First-principles data

Sr4SbAs (space group P4/mmm) was studied in r2SCAN meta-GGA, where its a equals 5.385 angstrom and its length of lattice vector c equals 7.662 angstrom.